Calculated properties

Hf2ZrV2Se10 (C2/m), sheet, 1 layer; r²SCAN+D3(BJ); E_form -1.1 eV/atom
tetragonal Rb₂K₂OBr₂ (I4/mmm, no. 139); MACE-MPA-0 (machine-learned potential); K_0 15 GPa
tetragonal YZn₂Ga₂ (P4/nmm, no. 129); DFT-PBEsol; lowest zone-center optical phonon frequency (negative if imaginary) 62.13 cm^-1
hexagonal EuCdSn(10-10) (P6₃mc, no. 186), 16.9 Å film; HISS (remark: doubtful: it includes the strain energy of another functional's geometry); surface formation energy 1.1 J/m^2
AgGa2Al3 (C2/m), (010) surface, 4.3 Å film; DFT (LDA); E_vac − E_F 4.4 eV
rhombohedral Ta₃TiV₆Cu₂ (R3m, no. 160); DFT-HSE06; calculated band gap 0.0 eV
orthorhombic InCrS₃ (Cmc2₁, no. 36); HSE12s; m_h* (harmonic average over directions) 0.578 m₀; max. atomic spin moment m_s 3.061 μB
orthorhombic CaMgPd(001) (Pnma, no. 62), 12.6 Å film; r²SCAN+SOC (remark: doubtful: it includes the strain energy of another functional's geometry); surface formation energy 0.9 J/m^2
orthorhombic Na₅InO₄ (Pmmn, no. 59); r²SCAN+D4; volume per atom 15 Å^3/atom
As3Se4 (R-3m), sheet, 1 layer; r²SCAN+D3(BJ); average nearest-neighbour interatomic distance 2.650 Å; out-of-plane distance between the outermost atoms 9.320 Å; length of lattice vector a 3.884 Å
Sr2Pd4As3 (I-4m2), (100) surface, 6.4 Å film; DFT (LDA) (remark: doubtful); mean density of states in a window of roughly ±0.2 eV centred on E_F 0.476 states/eV per atom
Ca2Ni3P4 (P-4m2), neutral Ca vacancy, 36-atom cell, from the pure elements; DFT (LDA) (remark: doubtful: it includes the strain energy of another functional's geometry); E_f 4.2 eV
CdPb3S4 (Pm-3m); r²SCAN+rVV10; volume per atom 25 Å^3/atom
hexagonal BaSrAu₆Ga₄ (P6/mmm, no. 191); PET-OMat-S (machine-learned potential); E_form -0.5 eV/atom
TaMoCuAl8 (Cm), neutral Cu-on-Al antisite (next to 8 Al, 1 Mo and 3 Ta), 33-atom cell, from the pure elements; DFT (LDA) (remark: doubtful: it includes the strain energy of another functional's geometry); E_f 0.5 eV
monoclinic Fe₁₀GaAl₅ (C2, no. 5); DFT-HSE06 (remark: doubtful: the cell's symmetry or starting geometry may have kept it from a lower structure); mean density of states in a window of roughly ±0.4 eV centred on E_F 0.359 states/eV per atom; spin polarization near the Fermi level -38.56 %; max. atomic spin moment m_s 2.975 μB
CaNiSi₂, thin (11-20)-oriented layer, about 8 Å thick (on the ordered crystal's own axes), with Sr for the outermost Ca; DFT-PBEsol; average nearest-neighbour interatomic distance 2.469 Å; out-of-plane distance between the outermost atoms 6.496 Å; substituent–host nearest-neighbor distance in the film 3.148 Å
monoclinic Rb₂LaBiSe₄ (P2/m, no. 10), point defect Ge_Bi, 1 in 4; DFT-r2SCAN; net spin magnetisation per cell 1 μB; max. atomic spin moment m_s 0.162 μB
orthorhombic EuCl₂ (Pnma, no. 62), point defect v_Eu⁰, 24-atom cell, Eu-rich; DFT-PBEsol; E_f 3.2 eV
trigonal NbS (P3m1, no. 156), point defect Cu_Nb, 1 in 18; DFT-HSE06; substitutional energy 1.2 eV
CaLa2ZrO6 (R3); DFT-PBEsol; length of lattice vector a 5.897 Å; lattice parameter c 14.70 Å
orthorhombic IrPTe(001) (Pbca, no. 61), 6.1 Å film; DFT-r2SCAN; CBM depth below vacuum 4.2 eV
monoclinic Zr₂TaS₆ (C2/m, no. 12), two-dimensional structure, 2 layers; TM; mean density of states in a window of roughly ±0.2 eV centred on E_F 0.350 states/eV per atom
monoclinic Ga₆AlN₇ (Cm, no. 8), point defect v_N⁰ (site 2 of 7), 28-atom cell, from the pure elements; r²SCAN+rVV10; E_f 4.3 eV